With LC-ωPBE-D3(BJ)/SMD//B3LYP-D4, we obtain for the aqueous cleavage of the Si-N bond of Si(OSiH3)3-NHSiH3 (a cluster model of silicon oxynitride) by HF (3 further explicit waters, etchant at 1 mol/L, associative path) (remark: this method missed its lab check; the change with temperature is unreliable; ωB97M-V's Si-N barriers are far below those from measured etch rates) a log10 of the Eyring rate per bond in s⁻¹ (80 °C, 1 mol/L of etchant) of 2.3.

With r2SCAN-D4/SMD//B3LYP-D4, we obtain for H3PO4 attack on a Si(OH)3-N(CH3)2 cluster representing SiCN with Si–N bond rupture in aqueous medium (3 extra explicit H2O, [etchant] = 1 M, associative pathway) (remark: this method missed its lab check; the change with temperature is unreliable; ωB97M-V's Si-N barriers are far below those from measured etch rates) a log10 of the Eyring rate per bond in s⁻¹ (80 °C, 1 mol/L of etchant) of 8.8 and a log10 of the Eyring rate per bond in s⁻¹ (160 °C, 1 mol/L of etchant) of 9.7.

With r2SCAN-D4/SMD//B3LYP-D4, we obtain for OH⁻ attack on Si(OSiH3)2(SiH3)–H (molecular model of native silicon oxide) in water with rupture of the Si–H bond (3 extra explicit H2O, [etchant] = 1 M, associative pathway) (remark: this method missed its lab check; the change with temperature is unreliable) a log10 of the Eyring rate per bond in s⁻¹ (80 °C, 1 mol/L of etchant) of 6.3.

Calculations on Si–O bond cleavage in Si(OSiH3)3-OH (a cluster model of SiO2) by F⁻ in aqueous solution (3 extra explicit H2O, [etchant] = 1 M, associative pathway) with DLPNO-CCSD(T)/CBS//B3LYP-D4 plus ωB97M-V/SMD solvation (remark: this method missed its lab check; the change with temperature is unreliable) yield a log10 of the Eyring rate per bond in s⁻¹ (80 °C, 1 mol/L of etchant) of -3.4.